Task: estimate the HSE result for trigonal Cu2LaSrSb2 (11-20) (space group P-3m1, #164) (d_slab = 8.8 Å) (remark: doubtful: it includes the strain energy of another functional's geometry).
Answer: γ_surf 0.93 J/m2

Task: estimate the GGA-PBEsol result for a Pt atom occupying a Mo lattice site in A15 Mo3Ge (space group Pm-3n, #223) (site fraction 1/24).
Answer: electronic density of states near the Fermi level (within about 0.4 eV) 0.561 states/eV per atom

Task: estimate the TASK result for a Br atom occupying a Se lattice site (site 2 of 2) in monoclinic Mo4SSe2Te5 (space group Cm, #8) (site fraction 1/4).
Answer: calculated widest DOS gap near the Fermi level EF 0.733 eV and calculated gap between the highest occupied and lowest unoccupied levels 0.000 eV

Q: What does optB88-vdW give for monoclinic CdCs2AsH (100) (space group P2_1/m, #11) (d_slab = 14.5 Å) (remark: doubtful: it includes the strain energy of another functional's geometry)?
A: The γ_surf is 0.23 J/m2.

Task: estimate the r²SCAN result for orthorhombic GaIrGe2 (010) (space group Cmcm, #63) (d_slab = 12.8 Å).
Answer: workfunction 4.69 eV

Q: What does r²SCAN give for orthorhombic Pt2Co (001) (space group Cmcm, #63) (d_slab = 7.6 Å) (remark: doubtful: it includes the strain energy of another functional's geometry)?
A: The γ_surf is 2.13 J/m2.

Q: What does r²SCAN give for a Cu atom occupying a Pt lattice site (next to 8 Pt and 4 V) in tetragonal Pt6VTi (space group P4/mmm, #123) (site fraction 1/24)?
A: The energy of substitution is 0.58 eV.

Q: What does r²SCAN give for a neutral Si vacancy in Sr3Pd7Si2 (space group C2/m) (36-atom cell)?
A: The electronic density of states near the Fermi level (within about 0.4 eV) is 0.355 states/eV per atom.

Q: What does r²SCAN give for Sr2Pb2SiGe (space group Pmn21)?
A: The electronic density of states near the Fermi level (within about 0.4 eV) is 0.499 states/eV per atom and the energy of mixing ΔE_mix (reference states: SrPbSi and SrPbGe, both in space group Pnma) is 0.208 meV atom⁻¹.

Q: What does r²SCAN give for a neutral Ni vacancy defect (4-fold site) in tetragonal Ni3NbCa2As4 (space group P-4m2, #115) (30-atom supercell)?
A: The electronic density of states near the Fermi level (within about 0.4 eV) is 0.469 states/eV per atom.

Q: What does r²SCAN give for trigonal Zn2Ag2SrBa (11-20) (space group P-3m1, #164) (d_slab = 9.2 Å)?
A: The workfunction is 2.96 eV.

Task: estimate the HSE result for a Re atom occupying a Si lattice site (site 2 of 2) in hexagonal dipalladium silicide (with 11.1% rhenium).
Answer: electronic density of states near the Fermi level (within about 0.4 eV) 0.227 states/eV per atom

Q: What does r²SCAN give for a neutral Mo-on-Si antisite (10-fold site) in Mo3Si4 (space group I4/mmm) (35-atom cell)?
A: The electronic density of states near the Fermi level (within about 0.4 eV) is 0.302 states/eV per atom.

Task: estimate the HSE result for a (001)-oriented film of In3Au4Pd2 (approximately 8 Å thick, indexed in the ordered unit cell, with Ag on the outermost In sites).
Answer: electronic density of states near the Fermi level (within about 0.2 eV) 0.305 states/eV per atom

Task: estimate the r²SCAN result for a Zn atom occupying an Ag lattice site in orthorhombic In5Ag2Ca (space group Immm, #71) (site fraction 1/6).
Answer: energy of substitution 0.19 eV

Task: estimate the GGA-PBEsol result for hexagonal Sn2Pd6Te (space group P-62m, #189).
Answer: electronic density of states near the Fermi level (within about 0.4 eV) 0.347 states/eV per atom